Computed values

Q: What does r²SCAN-L give for Sb$_{\mathrm{Te}}$ in HfSTe (P-3m1) (on 1 of 8 sublattice sites)?
A: The density of states within about 0.4 eV of the Fermi level is 0.270 states/eV per atom.

Task: estimate the SCAN result for a neutral La vacancy in LaNbO4 (P21) (24-atom cell, from the pure elements) (remark: doubtful: it includes the strain energy of another functional's geometry).
Answer: formation energy 14.4 eV